Simulation summary

crystal & space group & experimental value & theory & result \\
\hline
C4 Hf1 Zr4 & I4/m & - & DFT (r2SCAN) & density 7.54 g/cc; energy relative to competing phases 36 meV atom⁻¹; cohesive energy 7.56 eV/atom; N(E$_{F}$) 0.24 per eV per atom \\
kesterite Cu$_{2}$MgSnSe$_{4}$ & - & Cu2MgSnSe4 (tetragonal, I-42m): density 5.197 g/cm³ (polycrystal, calculated from X-ray cell) & r2SCAN+rVV10 & density 5.14 g/cc; energy relative to competing phases 30 meV atom⁻¹; cohesive energy 3.64 eV/atom \\
Li4TaNb3O12 & R3 & - & DFT (r2SCAN) & density 5.34 g/cc; energy relative to competing phases 1 meV atom⁻¹; cohesive energy 6.22 eV/atom \\
In1 Li2 Pd1 & F$\bar{4}$3m & - & r2SCAN+rVV10 & density 6.15 g/cc; energy relative to competing phases -33 meV atom⁻¹; cohesive energy 3.08 eV/atom; N(E$_{F}$) 0.35 per eV per atom \\
Ca1 Fe1 Na3 O4 & P$\bar{1}$ & - & r2SCAN+U & density 3.04 g/cc; energy relative to competing phases 40 meV atom⁻¹ \\
Ag1 Pt1 Th1 & Cmcm & - & DFT (r2SCAN) & density 12.99 g/cc; energy relative to competing phases 52 meV atom⁻¹; cohesive energy 5.64 eV/atom; N(E$_{F}$) 0.51 per eV per atom \\
La4 N2 O1 & R$\bar{3}$m & - & DFT (r2SCAN) & density 6.64 g/cc; energy relative to competing phases 29 meV atom⁻¹; cohesive energy 5.80 eV/atom; N(E$_{F}$) 0.37 per eV per atom \\
Ni1 Si1 Ta1 & Pnma & - & DFT (r2SCAN) & density 11.20 g/cc; energy relative to competing phases -48 meV atom⁻¹; cohesive energy 6.44 eV/atom; N(E$_{F}$) 0.53 per eV per atom \\